Simulation summary

| formula | system | method | electron affinity χ [eV] |
|---|---|---|---|
| In3GaTe4 | sheet, +3% biaxial strain in its plane | GGA-PBE | 4.47 |